RPBE//r2SCAN+rVV10 predicts that gaseous In(NMe2)3 (remark: only r2SCAN+rVV10 has a lab check's verdict) has a dimer formation energy from two monomers per dimer, negative if bound of -0.92 eV.
rev-vdW-DF2//r2SCAN+rVV10 gives gaseous GaI3 (remark: only r2SCAN+rVV10 has a lab check's verdict) a dimer formation energy from two monomers per dimer, negative if bound of -0.71 eV.
rev-vdW-DF2//r2SCAN+rVV10 gives gaseous AlFBr2 (remark: only r2SCAN+rVV10 has a lab check's verdict) a dimer formation energy from two monomers per dimer, negative if bound of -1.73 eV.